Computed values

Compound  Space group  System  Functional  Remark  Result
vanadium molybdenum niobium sulfide VMo2NbS8  Cm  -  r2SCAN+D3(BJ)  -  density of states within about 0.4 eV of the Fermi energy 0.498 states/eV per atom
Sr2Pd4Zn3Al  P-4m2  -  r²SCAN  -  density of states within about 0.4 eV of the Fermi energy 0.393 states/eV per atom
scandium hafnium cobalt silicide ScHf2Co4Si4  C2/m  zirconium-on-hafnium substitution, sublattice concentration 1/6  r²SCAN  -  density of states within about 0.4 eV of the Fermi energy 0.599 states/eV per atom
La2Ni4InGa3  P-4m2  neutral La-on-Ga antisite (4-fold site), 30-atom cell  HISS  -  density of states within about 0.4 eV of the Fermi energy 0.515 states/eV per atom
S5 Se1 Ta1 W2  Cm  phosphorus-on-sulfur substitution (site 3 of 3), 20% P substitution  LDA (VWN)  -  density of states within about 0.4 eV of the Fermi energy 0.538 states/eV per atom
Ca2AgAl7  C222  Zn substituting for Al (site 4 of 5), 1 in 21  r²SCAN  -  density of states within about 0.4 eV of the Fermi energy 0.255 states/eV per atom
Ge6 Si1 Sn5  P1  -  DFT-LDA  -  density of states within about 0.4 eV of the Fermi energy 0.119 states/eV per atom
Y4Ru3Rh intermetallic  P4/mmm  -  rev-vdW-DF2  -  density of states within about 0.4 eV of the Fermi energy 0.730 states/eV per atom
CmO  Fm-3m  -  TM  not the ground state; doubtful  density of states within about 0.4 eV of the Fermi energy 0.494 states/eV per atom; spin polarization P close to the Fermi level -41.49 %
RhPd8  I4/mmm  -  HSEsol  -  density of states within about 0.4 eV of the Fermi energy 1.289 states/eV per atom
Sr3Zn8Ga3 intermetallic  P-1  neutral zinc monovacancy (8-fold site), supercell of 28 atoms  HSE  -  density of states within about 0.4 eV of the Fermi energy 0.356 states/eV per atom
MoPd12Sn3  P4/mmm  -  GGA-PBEsol  -  density of states within about 0.4 eV of the Fermi energy 0.515 states/eV per atom; spin polarization P close to the Fermi level 11.95 %; largest on-site spin moment 0.628 μ_B
yttrium silicide YSi2  P6/mmm  iridium-on-silicon substitution, sublattice concentration 1/24  v2-sregTM  -  density of states within about 0.4 eV of the Fermi energy 0.456 states/eV per atom
Ti5TaN6  C2/m  neutral Ti vacancy (site 2 of 3), 36-atom cell  r2SCAN+SOC  -  density of states within about 0.4 eV of the Fermi energy 0.381 states/eV per atom
Zr3Pd2Zn intermetallic  P4mm  -  r²SCAN  -  density of states within about 0.4 eV of the Fermi energy 0.762 states/eV per atom
Cu4Al3  R-3  neutral H interstitial, 28-atom cell  HSE  -  density of states within about 0.4 eV of the Fermi energy 0.160 states/eV per atom
MgZnBi  -  Pb substituting for Bi in a sheet, 1 in 8  GGA-PBEsol  -  density of states within about 0.4 eV of the Fermi energy 0.244 states/eV per atom
Mo2Mn3Co  R-3m  -  r2SCAN+rVV10  -  density of states within about 0.4 eV of the Fermi energy 1.099 states/eV per atom
CaRh2GaGe  I4mm  -  HSE  -  density of states within about 0.4 eV of the Fermi energy 0.319 states/eV per atom
B2 YbZn  Pm-3m  Au substituting for Zn, 1 in 16  r²SCAN  doubtful  density of states within about 0.4 eV of the Fermi energy 4.396 states/eV per atom
CaYAgCu intermetallic  F-43m  neutral silver antisite on the calcium site, supercell of 32 atoms  mBEEF  -  density of states within about 0.4 eV of the Fermi energy 0.691 states/eV per atom
MgZr2Ir3 intermetallic  P4/mmm  ruthenium-on-iridium substitution (next to 6 Ir, 4 Mg and 4 Zr), sublattice concentration 1/12  GGA-PBEsol  -  density of states within about 0.4 eV of the Fermi energy 0.492 states/eV per atom
FePt6Ni5 intermetallic  Cmmm  neutral platinum monovacancy (next to 1 Fe, 7 Ni and 4 Pt), supercell of 36 atoms  HSE  -  density of states within about 0.4 eV of the Fermi energy 0.322 states/eV per atom; spin polarization P close to the Fermi level -28.79 %; total magnetization of the cell 33.84 μ_B; largest on-site spin moment 3.692 μ_B
Y4C2Te  P21/m  -  GGA-PBEsol  -  density of states within about 0.4 eV of the Fermi energy 0.517 states/eV per atom